DFT results

[DFT-r2SCAN] Be12Ti (C2/m), neutral Be vacancy (12-fold site), 26-atom cell: DOS near EF (about ±0.4 eV) = 0.211 states/eV per atom
[LAK] Cr3Si-type Nb3Al, Mo substitutional on Nb, 1 in 24: DOS near EF (about ±0.4 eV) = 1.135 states/eV per atom
[LAK] rhombohedral MoB2, neutral interstitial N, 24-atom cell: DOS near EF (about ±0.4 eV) = 0.205 states/eV per atom
[DFT-PBEsol] Ti (P6/mmm), Hf substituting for Ti (11-fold site), 2.78% Hf: DOS near EF (about ±0.4 eV) = 1.131 states/eV per atom
[DFT-PBEsol] TaNbN2 (P-6m2), neutral N vacancy, 48-atom cell: DOS near EF (about ±0.4 eV) = 0.250 states/eV per atom
[DFT-PBE] Ag (Fm-3m), Li substituting for Ag, 6.25% Li: DOS near EF (about ±0.4 eV) = 0.260 states/eV per atom
[DFT-PBE] Ta2TiC3 (P-3m1, no. 164): DOS near EF (about ±0.4 eV) = 0.324 states/eV per atom
[WC] Ti3MoRuCo (P4mm, no. 99), Ta substitutional on Ti (next to 4 Mo and 4 Ru), under +0.5% of biaxial strain in the (001) plane, 16.7% Ta: DOS near EF (about ±0.4 eV) = 0.747 states/eV per atom, degree of spin polarisation around EF = 0.01 %, total spin magnetic moment of the cell = 0.345 μB, maximum local spin moment = 0.307 μB
[DFT-PBEsol] MgNiH2 (P4/mmm, no. 123), neutral H monovacancy, under +1% of biaxial strain in the (001) plane (on the ordered crystal's own axes), 32-atom cell: DOS near EF (about ±0.4 eV) = 0.176 states/eV per atom
[DFT-PBEsol] Sn3CGe2 (P3m1, no. 156) (remark: doubtful): DOS near EF (about ±0.4 eV) = 0.160 states/eV per atom
[DFT-r2SCAN] BaTaNb2O6 (Amm2): DOS near EF (about ±0.4 eV) = 0.282 states/eV per atom
[DFT (LDA)] WCrO6 (P4cc, no. 103): DOS near EF (about ±0.4 eV) = 0.087 states/eV per atom
[DFT-PBEsol] cubic Laves phase SrPd2 (Fd-3m, no. 227), Co substitutional on Pd, 1 in 16: DOS near EF (about ±0.4 eV) = 0.582 states/eV per atom
[r²SCAN+rVV10] TaWS2Se2 (P3m1, no. 156): DOS near EF (about ±0.4 eV) = 0.350 states/eV per atom
[DFT-r2SCAN] antiperovskite Sc3InN (Pm-3m, no. 221): DOS near EF (about ±0.4 eV) = 0.442 states/eV per atom, VRH shear modulus G = 89.50 GPa, Young's modulus E in the Hill approximation = 212.5 GPa, single-crystal elastic constant C11 = 227.6 GPa, single-crystal elastic constant C12 = 56.06 GPa, single-crystal elastic constant C44 = 92.10 GPa
[DFT-PBEsol] AgIn3 (P63/mmc): DOS near EF (about ±0.4 eV) = 0.414 states/eV per atom